{"compound": "Ni7Fe10O24", "space_group": "C2/m, monoclinic", "method": "r2SCAN+U", "volume [Å³ per atom]": 10.4}
{"compound": "Re4Os5B", "space_group": "P-6m2, hexagonal", "method": "LDA", "bulk modulus [GPa]": 427}
{"compound": "Zr2O2Te", "space_group": "I4/mmm, tetragonal", "method": "r2SCAN", "density [g/cm³]": 7.17, "energy above competing phases [meV/atom]": 116, "cohesive energy [eV/atom]": 6.41, "states at Fermi level [per eV per atom]": 0.14}
{"compound": "V2AsSe2", "space_group": "C2/m, monoclinic", "method": "r2SCAN+rVV10", "density [g/cm³]": 5.91, "cohesive energy [eV/atom]": 4.46, "states at Fermi level [per eV per atom]": 0.274}